DFT results

When α-Mg2GeO4 is calculated with a search for surface states (r2SCAN), the semilocal-DFT surface bandgap is 4.22 eV.
When Hg2NpO4 [C2/c, #15] is calculated with r2SCAN+rVV10, the E_form is -1.80 eV/atom.